Within r2SCAN with independent particles and HSE06's gap, tetragonal Rb3PdO2 [P41212] (gap: HSE06, wavelength: 589, thickness: 500) is found to have a spread of the onset of absorption between polarisations of 0.00 eV, an absorption coefficient at 589 nm of 0.00 per μm, a limiting solar efficiency of a film 500 nm thick of 7.4 % and an electronic permittivity by independent particles of 3.60.
Wadsley–Roth Nb9VO25 (gap: HSE06, wavelength: 589, thickness: 500) was studied in r2SCAN with independent particles and HSE06's gap, where its spread of the onset of absorption between polarisations equals 0.14 eV, its absorption coefficient at 589 nm equals 0.00 per μm, its limiting solar efficiency of a film 500 nm thick equals 0.1 %, its electronic permittivity by independent particles equals 4.94 and its Abbe number equals 19.1.
Within r2SCAN+rVV10 with independent particles and HSE06's gap, TiMoO4F2 [P21/m] (gap: HSE06, wavelength: 589, thickness: 500) is found to have a spread of the onset of absorption between polarisations of 0.48 eV, an absorption coefficient at 589 nm of 0.00 per μm, a limiting solar efficiency of a film 500 nm thick of 0.0 %, an electronic permittivity by independent particles of 4.59 and a Abbe number of 20.7.
Within r2SCAN with independent particles and HSE06's gap, orthorhombic LiInSnP2S [Pca21] (gap: HSE06, wavelength: 589, thickness: 500) is found to have a spread of the onset of absorption between polarisations of 0.10 eV, an absorption coefficient at 589 nm of 0.00 per μm, a limiting solar efficiency of a film 500 nm thick of 16.4 % and an electronic permittivity by independent particles of 7.39.
orthorhombic manganese orthosilicate [Fddd] (gap: HSE06, wavelength: 589, thickness: 500) was studied in r2SCAN with independent particles and HSE06's gap, where its spread of the onset of absorption between polarisations equals 0.40 eV, its absorption coefficient at 589 nm equals 0.00 per μm, its limiting solar efficiency of a film 500 nm thick equals 0.1 %, its electronic permittivity by independent particles equals 3.41 and its Abbe number equals 36.9.
tetragonal Nb9O21(AsO4) [I-4] (gap: HSE06, wavelength: 589, thickness: 500) was studied in r2SCAN with independent particles and HSE06's gap, where its spread of the onset of absorption between polarisations equals 0.01 eV, its absorption coefficient at 589 nm equals 0.00 per μm, its limiting solar efficiency of a film 500 nm thick equals 0.0 %, its electronic permittivity by independent particles equals 4.72 and its Abbe number equals 21.0.